DFT results

crystal  symmetry  functional  cell volume per atom [Å³/atom]
magnesium silver fluoride (MgAgF4)  P2_1/c  MS1  12.6